DFT results

r2SCAN+D3(BJ) predicts that C7H6N4S (P-1, triclinic) (pressurized to 1 GPa) (remark: without LO-TO splitting) has a highest Γ-point phonon frequency of 3154 cm⁻¹.